DFT results

* TaNb3V4Al4 in Pmm2, -0.5% biaxial strain in the (001) plane: PET-MAD-S 1.6 (machine-learned potential) energy relative to the unstrained structure 0.613 meV per atom, mean in-plane stress (negative in compression) -1.271 GPa
* CuCoS2 in P21/m, monoclinic: SCAN (remark: doubtful: it includes the strain energy of another functional's geometry) E_f -0.46 eV/atom
* NaMgBN2 in I-4m2: PBEsol reciprocal of the direction-averaged inverse hole effective mass 1.424 mₑ, Voigt–Reuss–Hill shear modulus 14.53 GPa, Hill-averaged Young's modulus 40.80 GPa, elastic modulus C11 83.21 GPa, elastic modulus C12 72.97 GPa
* ScMoN3 in Ama2, orthorhombic, +1.5% biaxial strain in the (100) plane: HSE06 lowest zone-centre optic mode frequency (negative when imaginary) 104.0 cm-1